Simulation summary

PBEsol+D3 gives the (110) surface of Cu4OSe (P-43m) (13.2 Å film) an electron affinity of 4.6 eV.
PBE+D3(BJ) predicts that Mg3AlBS6 (Pmn21) (remark: doubtful) has a hole mass (harmonic mean over directions) of 1.233 m_e.